Computed values

We ran DFT (PBE) on NaNb2PTe2 in P-3m1 and found that its net magnetization is 0.0 Bohr magnetons per atom. When NbSe in P-6m2 is calculated with r2SCAN meta-GGA, the net magnetization is 0.0 Bohr magnetons per atom. We ran r2SCAN meta-GGA on Pd3SnH in Pm-3m and found that its net magnetization is 0.0 Bohr magnetons per atom. When LiTlS in Pnma is calculated with HSE06+D3, the net magnetization is 0.0 Bohr magnetons per atom. When Ta2WRe in Fm-3m is calculated with r2SCAN meta-GGA, the net magnetization is 0.0 Bohr magnetons per atom. We ran r2SCAN meta-GGA on NaIr(SO4)2 in P-3 and found that its net magnetization is 0.0 Bohr magnetons per atom. We ran rev-vdW-DF2 on ThGeTe4 in Cmc21 and found that its net magnetization is 0.0 Bohr magnetons per atom. When RbAsSe2 in Pbcm is calculated with r²SCAN+rVV10, the net magnetization is 0.0 Bohr magnetons per atom. We ran DFT (PBEsol) on KHg2 in P63/mmc and found that its net magnetization is 0.0 Bohr magnetons per atom. We ran r2SCAN meta-GGA on Ga2SnO4 in Ama2 and found that its net magnetization is 0.0 Bohr magnetons per atom. We ran r2SCAN meta-GGA on δ-TaN and found that its net magnetization is 0.0 Bohr magnetons per atom. When Zr(SCN)2S in P-1 is calculated with r2SCAN meta-GGA, the net magnetization is 0.0 Bohr magnetons per atom. When K5Ti3O6F5 in P2_1 is calculated with r²SCAN+rVV10, the net magnetization is 0.0 Bohr magnetons per atom. When KNaRhH5 in Cm is calculated with r2SCAN meta-GGA, the net magnetization is 0.0 Bohr magnetons per atom. When Na2Ti3O7 in P21/m is calculated with r²SCAN+rVV10, the net magnetization is 0.0 Bohr magnetons per atom. When Tl2CaS2 in R-3m is calculated with r²SCAN+rVV10, the net magnetization is 0.0 Bohr magnetons per atom. When Hf2In3C in P-3m1 is calculated with r²SCAN+rVV10, the net magnetization is 0.0 Bohr magnetons per atom. We ran r²SCAN+D4 on tetragonal scheelite BiVO4 and found that its net magnetization is 0.0 Bohr magnetons per atom. When LiBi(CO3)2 in P21/m is calculated with r2SCAN meta-GGA, the net magnetization is 0.0 Bohr magnetons per atom. When AgBiSCl2 in Cmcm is calculated with r²SCAN+rVV10, the net magnetization is 0.0 Bohr magnetons per atom. We ran r²SCAN+rVV10 on Th2RuPdBi2 in P-4m2 and found that its net magnetization is 0.0 Bohr magnetons per atom. When MgTlBiH in P4/nmm is calculated with r2SCAN meta-GGA, the net magnetization is 0.0 Bohr magnetons per atom. We ran DFT (PBE) on Pt3Tl2Pb in P6/mmm and found that its net magnetization is 0.0 Bohr magnetons per atom. We ran HSE06 hybrid DFT on BiAlWO6 in P312 and found that its net magnetization is 0.0 Bohr magnetons per atom.